Calculated properties

1. rutile TiO2 with 2 La for Ti and 1 O vacancy in 16 formula units, lowest arrangement found, stress-free, space group P1, the ideal rutile cell's axes a ≤ b: r²SCAN+rVV10 (remark: not checked against measurements; the rutile cell is partly reconstructed; the rutile cell can't hold a distortion that may lower it; another form of the cell is lower in this method) largest deviation of a cell angle from 90° 4.3 degrees
2. Si-doped BaTiO3 perovskite (1 Si replacing Ti per 8 f.u.), stress-free, space group Cm, pseudocubic axes a ≤ b ≤ c: r²SCAN+rVV10 (remark: not checked against measurements; functionals give different forms of the perovskite cell) largest deviation of a cell angle from 90° 0.6 degrees